DFT results

compound; symmetry; method; remark; result
scheelite-type hafnium germanate; -; DFT-r2SCAN; -; "electron self-trapping energy 0.56 eV; depth of the self-trapped electron's level 2.04 eV"
CsBSe3; P2_1/c; DFT-r2SCAN; -; "electron self-trapping energy 0.94 eV; depth of the self-trapped electron's level 1.86 eV"
tricadmium silicate; P4/nmm; r2SCAN+rVV10; no self-trapped carrier was found; electron self-trapping energy 0.00 eV
lead monoxide; P4/nmm; r2SCAN+rVV10; no self-trapped carrier was found; "electron self-trapping energy 0.00 eV; self-trapping energy of an electron on a metal or metalloid 0.00 eV"